DFT results

According to DFT-r2SCAN, Sr2InRuO6 (space group Fm-3m) has a valence-band separation Ev1 − Ev2 within the VBM spin channel of 0.32 eV.
At the DFT-r2SCAN level, orthorhombic Al1 Mg1 Sr3 (space group Cmcm) shows a plasma frequency ωp of 2.32 eV, an rms Fermi velocity ⟨v_F²⟩^(1/2) of 3.26 ×10⁵ m/s, a resistivity–mean free path product (ρλ) of 34.0 ×10⁻¹⁶ Ω m², a lowest plasma frequency ωp of 2.18 eV, a maximum Drude plasma frequency of 2.52 eV and a ρ0λ along the best axis of 31.2 ×10⁻¹⁶ Ω m².
At the r²SCAN shifted to the HSE06 gap level, monoclinic Ca1 Li1 N3 Np1 (space group P2₁/m) shows a zero-frequency electronic refractive index of 2.55, a high-frequency dielectric constant of 6.49, a RI at 589 nm of 2.78, a Δn (long-wavelength limit) of 0.466, a refractive-index anisotropy at 589 nm of 0.652 and a direct absorption edge (α = 1 μm⁻¹) of 2.56 eV.
At the DFT-r2SCAN level, tetragonal Co8 Si1 (space group I4/mmm) shows a plasma frequency ωp of 5.23 eV, an rms Fermi velocity ⟨v_F²⟩^(1/2) of 4.21 ×10⁵ m/s, a resistivity–mean free path product (ρλ) of 10.4 ×10⁻¹⁶ Ω m², a lowest plasma frequency ωp of 4.97 eV, a maximum Drude plasma frequency of 5.73 eV and a ρ0λ along the best axis of 7.90 ×10⁻¹⁶ Ω m².
At the r²SCAN+rVV10 level, monoclinic Br6 Cl2 Ge1 Pb3 (space group C2/m) shows an energy offset between the first and second valence bands of 0.50 eV.
According to DFT-r2SCAN, monoclinic Cd1 Hf1 Na2 O4 (space group P2/m) has an energy offset between the first and second valence bands of 0.66 eV.
According to DFT-r2SCAN, tetragonal Ag1 Rh2 Y2 (space group P4/mbm) has a mean imaginary dielectric constant ε₂ due to interband transitions at wavelengths of 800 to 2500 nm of 28.
At the DFT-r2SCAN level, monoclinic Mn1 Pd4 Sn1 (space group C2/m) shows a formation energy from the elements of -0.46 eV atom⁻¹.
At the DFT-r2SCAN level, orthorhombic Au2 Ga1 Sr1 (space group Pnma) shows a partial DOS of Sr 4d states at EF per eV and Sr atom of 0.25, a partial DOS of Au 5d states at EF per eV and Au atom of 0.043, a partial DOS of Ga 4s states at EF per eV and Ga atom of 0.027 and a partial DOS of Ga 4p states at EF per eV and Ga atom of 0.34.
At the DFT-r2SCAN level, YAgOS (space group Pcca) shows a density-of-states mass of conduction electrons of 1.5 m_e, a 300 K effective density of conduction-band states NC of 4.8e+19 cm^-3, an energy offset of the second conduction band from the first of 0.00 eV, a hole mass of 1.2 m_e, a density-of-states mass md* for holes of 1.3 m_e and a valence-band effective DOS at 300 K of 3.8e+19 cm^-3.
At the r²SCAN+U level, TlSn2VF8 (space group P-1) shows a computed energy band gap of 1.72 eV.
According to r²SCAN+rVV10, Tl2SrBr4 (space group C2/m) has a hole effective mass at 9° from [101̄] of 1.2 m_e, a b-axis hole effective mass of 1.8 m_e and a hole effective mass at 12° from [101] of 4.9 m_e.
At the r²SCAN+rVV10 level, monoclinic Cl3 S1 Zr1 (space group P2/c) shows a number of 4d electrons per zirconium atom in filled states of 2.5, a number of 3p electrons per sulfur atom in filled states of 4.2, a mean energy of the filled sulfur 3p states measured from the valence band edge of -2.75 eV, a number of 3p electrons per chlorine atom in filled states of 5.4 and a mean energy of the filled chlorine 3p states measured from the valence band edge of -2.73 eV.
According to DFT-r2SCAN, tetragonal Ag1 F6 Tl2 (space group P4₂/mnm) has a volume of 17.0 Å³/atom.
According to DFT-r2SCAN, orthorhombic Ni2 Sc2 Si1 (space group Immm) has a reflectance (λ = 450 nm) of 49 %, a reflectance (λ = 550 nm) of 45 %, a reflectance (λ = 633 nm) of 52 % and a reflectance (λ = 650 nm) of 53 %.
At the r²SCAN+rVV10 level, monoclinic Br4 Cs1 Li1 Sr1 (space group P2₁/m) shows a number of 5p electrons per cesium atom in filled states of 6.0, a mean energy of the filled cesium 5p states measured from the valence band edge of -6.66 eV, a number of 4p electrons per bromine atom in filled states of 5.8 and a mean energy of the filled bromine 4p states measured from the valence band edge of -1.17 eV.